Computed values

LaYNb2O8 [C2], neutral O vacancy (site 2 of 4), 24-atom cell, from the pure elements
functional: RPBE
remark: doubtful: it includes the strain energy of another functional's geometry
defect formation energy: 5.3 eV